Simulation summary

- trigonal MoTeSe [P-3m1]: r2SCAN+D4 ΔHf -0.51 eV per atom
- orthorhombic CuGeAsTe [Pca21]: r²SCAN magnetic moment 0.00 μB/atom